Computed values

Task: estimate the GGA-PBEsol result for the Fe5Pt4Ni (110) surface (space group No. 47) (film thickness 4.3 Å).
Answer: mean distance to the closest neighbouring atom 2.496 Å, slab thickness d between the centres of the outermost atoms 2.464 Å and minimum nearest-neighbour distance 2.383 Å

Task: estimate the rev-vdW-DF2 result for Ir substituting for In (site 1 of 2) in InSb-IV (space group Cmcm) (1 in 12) (remark: doubtful: it includes the strain energy of another functional's geometry).
Answer: substitution energy E_sub 1.34 eV